PBEsol predicts that SrScIr4 (F-43m) has a length of lattice vector a of 7.489 Å.